First-principles data

the reaction Ru(hfac)2(CO)2* → Ru(hfac)(CO)2* + hfac* on Ru(0001) precovered with 5.0 O per nm² (1.59 nm² cell, hfac: hexafluoroacetylacetonate) was studied in rev-vdW-DF2 (remark: this method missed its lab check on clean surfaces' barriers; the barrier may be too high, as the path starts above the reactants' lowest state; any barrier to entering the layer is left out; DFT didn't follow the whole path), where its apparent activation energy relative to the gas-phase reactant equals -1.19 eV.
the elementary step MoCl<sub>5</sub>* → MoCl<sub>4</sub>* + Cl* on Si-terminated MoSi<sub>2</sub>(112) (tetragonal phase) at an initial Cl* coverage of 6.5 nm⁻² (1.24 nm² cell) was studied in RPBE//rev-vdW-DF2 (remark: the barrier may be far too high, as the path may not begin at the reactant's lowest pose; the saddle has no imaginary mode on a rigid slab; the surface itself rearranges; the layer rearranges into a higher form than its reference, and a lower one may exist; may include a further rebuilding of the surface; the saddle is mainly another motion than the bond's breaking; further bonds break past the saddle), where its apparent activation energy relative to the gas-phase reactant equals 3.73 eV.
the reaction Si3H8* → SiH3SiHSiH3* + H* on Si-terminated C54-TiSi2(111) precovered with 3.7 N(CH3)2 per nm² (1.36 nm² cell) was studied in optB88-vdW//rev-vdW-DF2 (remark: the same calculation in rev-vdW-DF2 missed its lab check on clean surfaces' barriers; the layer rearranges into a higher form than its reference, and a lower one may exist; any barrier to entering the layer is left out), where its apparent activation energy relative to the gas-phase reactant equals 0.07 eV.
MoOCl<sub>4</sub>(a) → MoOCl<sub>3</sub>(a) + Cl(a) on the Mo(110) surface with a preadsorbed aluminum density of 14.3 atoms/nm² (1.12 nm² cell) was studied in rev-vdW-DF2 (remark: this method missed its lab check on clean surfaces' barriers), where its apparent activation energy relative to the gas-phase reactant equals -3.99 eV.
the reaction Rh(CH2CHCHCH2)(Cp)* → Rh(CH2CHCCH2)(Cp)* + H* on Rh(111) precovered with 1.9 (Cp) per nm² (1.57 nm² cell) was studied in optB88-vdW//rev-vdW-DF2 (remark: the same calculation in rev-vdW-DF2 missed its lab check on clean surfaces' barriers; DFT didn't follow the whole path), where its apparent activation energy relative to the gas-phase reactant equals -0.74 eV.
Within optB88-vdW//rev-vdW-DF2, the reaction SiH2Cl2* → SiH2Cl* + Cl* on Si-terminated TaSi2(10-12) precovered with 6.5 I per nm² (1.53 nm² cell) (remark: the same calculation in rev-vdW-DF2 missed its lab check on clean surfaces' barriers; the layer rearranges into a higher form than its reference, and a lower one may exist; the search may have missed a lower arrangement of the layer) is found to have an apparent activation energy relative to the gas-phase reactant of 1.68 eV.
Within RPBE//rev-vdW-DF2, HCOOH(ad) → COOH(ad) + H(ad) on EtCp/Ir(111) (EtCp precoverage 1.2 × 10¹⁴ cm⁻²) (1.61 nm² cell) (remark: any barrier to entering the layer is left out) is found to have an apparent activation energy relative to the gas-phase reactant of 0.84 eV.
Within r2SCAN+rVV10//rev-vdW-DF2, the reaction NiCp2* → Ni(Cp)* + (Cp)* on Ni/Si-terminated NiSi(111) precovered with 2.6 N(CH3)2 per nm² (1.54 nm² cell) (remark: the same calculation in rev-vdW-DF2 missed its lab check on clean surfaces' barriers; any barrier to entering the layer is left out; only an estimate, as no saddle converged) is found to have an apparent activation energy relative to the gas-phase reactant of 0.21 eV.
Within r2SCAN+rVV10//rev-vdW-DF2, the reaction TiCpCl3* → TiCl3* + (Cp)* on Al-terminated γ-TiAl(110) precovered with 19.0 Ti per nm² (1.37 nm² cell) (remark: the same calculation in rev-vdW-DF2 missed its lab check on clean surfaces' barriers; the barrier may be far too high, as the path may not begin at the reactant's lowest pose; the surface itself rearranges; the layer rearranges into a lower form than its reference; the path may rise further; only an estimate, as no saddle converged; the slab's lower magnetic state isn't used) is found to have an apparent activation energy relative to the gas-phase reactant of -5.76 eV.
the reaction Ru(chd)(CO)3* → Ru(cyclo[CH2CHCHCHCHCH])(CO)3* + H* on Al-terminated RuAl(100) precovered with 14.9 Al per nm² (1.61 nm² cell, chd: 1,3-cyclohexadiene) was studied in RPBE//rev-vdW-DF2 (remark: the layer is metastable), where its apparent activation energy relative to the gas-phase reactant equals 2.33 eV.
SiH<sub>2</sub>Cl<sub>2</sub>* dissociation into SiH<sub>2</sub>Cl* and Cl* on Si-terminated NbSi<sub>2</sub>(10-12) with 16.3 preadsorbed F atoms per nm² (1.53 nm² cell) was studied in r2SCAN+rVV10//rev-vdW-DF2 (remark: the same calculation in rev-vdW-DF2 missed its lab check on clean surfaces' barriers; the layer has a lower arrangement that the search missed; the barrier may be far too high, as the path may not begin at the reactant's lowest pose; the surface itself rearranges; counts from the reactant's rearranged layer; the top may be too high, as its layer is in a higher form than the reactant's; may include a further rebuilding of the surface), where its apparent activation energy relative to the gas-phase reactant equals 5.53 eV.
the reaction Si2Cl6* → 2 SiCl3* on Co/Si-terminated CoSi(100) precovered with 0.6 iPr-dad per nm² (1.56 nm² cell, iPr-dad: 1,4-diisopropyl-1,4-diazabutadiene) was studied in r2SCAN+rVV10//rev-vdW-DF2 (remark: the same calculation in rev-vdW-DF2 missed its lab check on clean surfaces' barriers; the saddle is mainly another motion than the bond's breaking; the slab's lower magnetic state isn't used; further bonds break past the saddle), where its apparent activation energy relative to the gas-phase reactant equals -1.33 eV.
Within rev-vdW-DF2, the reaction Co(CH2CHCH2)(CO)3* → Co(CH2CHCH2)(CO)2* + CO* on Si-terminated CoSi2(111) precovered with 8.1 H per nm² (1.49 nm² cell) (remark: this method missed its lab check on clean surfaces' barriers; the layer has a lower arrangement that the search missed; any barrier to entering the layer is left out) is found to have an apparent activation energy relative to the gas-phase reactant of -1.07 eV.
the reaction NiCp(NO)* → Ni(cyclo[CCHCHCHCH])(NO)* + H* on Al/Ni-terminated NiAl(110) precovered with 22.4 Ni per nm² (0.94 nm² cell) was studied in RPBE//rev-vdW-DF2 (remark: the surface itself rearranges; the layer rearranges into a higher form than its reference, and a lower one may exist), where its apparent activation energy relative to the gas-phase reactant equals -2.06 eV.
the reaction AlH3(N(CH3)3)* → AlH3* + N(CH3)3* on Al/Rh-terminated RhAl(110) precovered with 5.9 Cl per nm² (1.01 nm² cell) was studied in RPBE//rev-vdW-DF2 (remark: the barrier may be too high, as the path starts above the reactants' lowest state; only an estimate, as no saddle converged), where its apparent activation energy relative to the gas-phase reactant equals -0.47 eV and its ΔE<sub>TS</sub> relative to the clean surface (gas-phase reference for both) equals 0.95 eV.
Within rev-vdW-DF2, the reaction AlH3(N(CH3)3)* → AlH3* + N(CH3)3* on Al-terminated Al3Ta(110) precovered with 15.1 F per nm² (1.4 nm² cell) (remark: this method missed its lab check on clean surfaces' barriers; the layer has a lower arrangement that the search missed; the surface itself rearranges; counts from the reactant's rearranged layer; the top may be too high, as its layer is in a higher form than the reactant's; the search may have missed a lower arrangement of the layer; may include a further rebuilding of the surface; any barrier to entering the layer is left out; only an estimate, as no saddle converged) is found to have an apparent activation energy relative to the gas-phase reactant of -0.54 eV.